Calculated properties

β-gallia [C2/m], Ga-site Li, ground-state configuration in each charge state | HSEsol (remark: the supercell may bias an open shell's anisotropy; not checked against measurements) | rate of change of formation energy with (001) in-plane biaxial tensile strain at charge 0: -73 meV/% | strain derivative of the defect formation energy under uniaxial tension along [100], charge state 0: -47 meV/%
hafnium zirconate [Pc], O-site F neighboring Hf-site W, chemically ordered alloy, most stable configuration at every charge state | hybrid DFT (HSE06) (remark: the supercell may bias an open shell's anisotropy; not checked against measurements) | rate of change of formation energy with (001) in-plane biaxial tensile strain at charge 0: -37 meV/% | strain derivative of the defect formation energy under uniaxial tension along [100], charge state 0: -26 meV/%
alpha-aluminium oxide [R$\bar{3}$c], Al-site C neighboring O-site F, ground-state configuration in each charge state | DD-r²SCAN (remark: the supercell may bias an open shell's anisotropy; not checked against measurements) | dE_f/dε_∥ ((001) biaxial strain, tension positive, charge state +1, E$_F$ = E$_{VBM}$): 242 meV/% | strain derivative of the defect formation energy for uniaxial stress along [100] (tensile strain positive), charge state +1, E$_F$ at the VBM, minimum over defect orientations: 76 meV/% | maximum strain derivative of the defect formation energy over orientations, uniaxial tension along [100], charge state +1, Fermi level at the VBM: 99 meV/%
A-type lanthanum(III) oxide, La-site Co, ground-state configuration in each charge state | DD-r²SCAN (remark: the supercell may bias an open shell's anisotropy; not checked against measurements) | rate of change of formation energy with (001) in-plane biaxial tensile strain at charge 0: 188 meV/% | rate of change of the formation energy with uniaxial-stress tensile strain along [100], q = 0, lowest value over orientations: 27 meV/% | maximum ∂E$_{form}$/∂ε over orientations, uniaxial tension along [100] with lateral relaxation, charge state 0: 41 meV/%
monoclinic hafnium dioxide [P2$_1$/c], Hf-site Co, ground-state configuration in each charge state | DD-r²SCAN (remark: the supercell may bias an open shell's anisotropy; not checked against measurements) | dE_f/dε_∥ ((001) biaxial strain, tension positive, charge state -1, E$_F$ = E$_{VBM}$): 77 meV/% | slope of defect formation energy vs. tensile strain, uniaxial stress along [100], charge -1, Fermi level at the valence band edge: -17 meV/%
MgO [Fm-3m], interstitial O, in its lowest form at each charge | DFT (r2SCAN) (remark: the supercell may bias an open shell's anisotropy; not checked against measurements) | min. slope of formation energy vs. (001) biaxial tensile strain across orientational variants of the defect, q = +1, E$_F$ = VBM: -214 meV/% | biaxial strain coefficient of the defect formation energy ((001) plane, tensile positive), highest value over all orientations, charge state +1, Fermi energy at the valence-band edge: -187 meV/% | strain derivative of the defect formation energy for uniaxial stress along [110] (tensile strain positive), charge state +1, E$_F$ at the VBM, minimum over defect orientations: -116 meV/% | maximum strain derivative of the defect formation energy over orientations, uniaxial tension along [110], charge state +1, Fermi level at the VBM: -61 meV/%
β-trisilicon tetranitride [P6$_3$/m], Ir in an interstitial position, ground-state configuration in each charge state | DFT (r2SCAN) (remark: the supercell may bias an open shell's anisotropy; not checked against measurements) | rate of change of formation energy with (001) in-plane biaxial tensile strain at charge 0: -84 meV/% | rate of change of the formation energy with uniaxial-stress tensile strain along [100], q = 0, lowest value over orientations: -31 meV/% | maximum ∂E$_{form}$/∂ε over orientations, uniaxial tension along [100] with lateral relaxation, charge state 0: -12 meV/%
sinoite (disilicon dinitride oxide), Si-site Cu, ground-state configuration in each charge state | DFT (r2SCAN) (remark: the supercell may bias an open shell's anisotropy; not checked against measurements) | dE_f/dε_∥ ((001) biaxial strain, tension positive, charge state -2, E$_F$ = E$_{VBM}$): -226 meV/% | slope of defect formation energy vs. tensile strain, uniaxial stress along [100], charge -2, Fermi level at the valence band edge: -111 meV/%